Simulation summary

Crystal & Method & Remark & Result \\
\hline
crystalline HfTa on an a-Al2O3 substrate, with 7 O/nm² at the interface & r²SCAN & a learned potential made the glass & vacuum work function of the electrode cleaved from the insulator 4.180 eV; work of separation W_sep without relaxation 2.130 J/m2 \\
junction between Ga0.125In0.875As and GaSb0.4375As0.5625 grown on InP(001) & HSE06 + SOC & - & electron barrier from Ga0.125In0.875As into GaSb0.4375As0.5625 0.560 eV; hole barrier from Ga0.125In0.875As into GaSb0.4375As0.5625 -0.239 eV; calculated band gap E_g of Ga0.125In0.875As 0.369 eV; calculated band gap E_g of GaSb0.4375As0.5625 0.690 eV \\